According to r2SCAN meta-GGA, a Li-on-Au substitution in monoclinic PtPd2Au in C2/m (1 out of 9) has a length of lattice vector a of 4.822 Å, a lattice parameter b of 2.784 Å, a length of lattice vector c of 9.355 Å, an average distance from the impurity site to the 12 nearest atoms of 2.774 Å and a relative change in mean atomic volume of -0.906 %.

According to r2SCAN meta-GGA, Ir substituting for Sn in MnSn2 in I4/mcm (1 in 16) has a length of lattice vector a of 6.685 Å, a length of lattice vector c of 5.606 Å, an average distance from the impurity site to the 15 nearest atoms of 3.200 Å and a relative change in mean atomic volume of -2.571 %.

According to r2SCAN meta-GGA, a Fe-on-Mn substitution in orthorhombic MnGaAl in Amm2 (1 out of 12) has a length of lattice vector a of 4.302 Å, a lattice parameter b of 5.248 Å, a length of lattice vector c of 8.601 Å, an average distance from the impurity site to the 10 nearest atoms of 2.531 Å and a relative change in mean atomic volume of -0.341 %.

At the HSE06 hybrid DFT level, orthorhombic Li4Mn2Br7Cl in Imm2 (pair in the middle configuration) shows a length of lattice vector a of 7.728 Å, a lattice parameter b of 15.42 Å, a length of lattice vector c of 11.08 Å and a minimum distance between the two chlorine atoms of 5.146 Å.

At the DFT (PBEsol) level, a Cl-on-S substitution in cubic CrNi3S4 in P-43m (1 out of 16) shows a length of lattice vector a of 5.129 Å, an average distance from the impurity site to the 4 nearest atoms of 2.311 Å and a relative change in mean atomic volume of 0.276 %.

At the r2SCAN meta-GGA level, Pt substituting for Co (site 2 of 3) in Ti6Co5Cu in Immm (1 in 10) shows a length of lattice vector a of 4.267 Å, a lattice parameter b of 6.031 Å, a length of lattice vector c of 12.82 Å, an average distance from the impurity site to the 8 nearest atoms of 2.680 Å and a relative change in mean atomic volume of 1.587 %.

At the r2SCAN meta-GGA level, a Ga-on-Sn substitution in kesterite-type MgCu2SnSe4 (1 out of 4) shows a length of lattice vector a of 5.709 Å, a length of lattice vector c of 11.59 Å, an average distance from the impurity site to the 4 nearest atoms of 2.440 Å and a relative change in mean atomic volume of -1.607 %.

At the r2SCAN meta-GGA level, Nb substituting for Ta in TaWGe in P31m (1 in 9) shows a length of lattice vector a of 7.052 Å, a length of lattice vector c of 3.331 Å, an average distance from the impurity site to the 13 nearest atoms of 2.937 Å and a relative change in mean atomic volume of 0.089 %.

At the r2SCAN+D3(BJ) level, a Br-on-Te substitution in monoclinic ZrSeTe in P2_1/m (with 25% bromine) shows a length of lattice vector a of 6.565 Å, a lattice parameter b of 3.851 Å, a length of lattice vector c of 6.651 Å, an average distance from the impurity site to the 3 nearest atoms of 2.831 Å and a relative change in mean atomic volume of -2.581 %.

According to r2SCAN meta-GGA, Mg substituting for Ag (site 2 of 4) in Ag4Al7 in P1 (1 in 12) has a length of lattice vector a of 4.003 Å, a lattice parameter b of 6.453 Å, a length of lattice vector c of 7.515 Å, an average distance from the impurity site to the 12 nearest atoms of 2.881 Å and a relative change in mean atomic volume of 0.583 %.

At the r2SCAN meta-GGA level, orthorhombic VPt3 in Pmmn shows a length of lattice vector a of 4.461 Å, a lattice parameter b of 5.484 Å, a length of lattice vector c of 4.790 Å, a calculated density of 18.03 g/cm3, a mean nearest-neighbour distance of 2.701 Å and an average distance between V and its 12 nearest neighbours of 2.741 Å.

At the r2SCAN meta-GGA level, Ag7Al in P4/mmm shows a length of lattice vector a of 4.109 Å and a length of lattice vector c of 8.045 Å.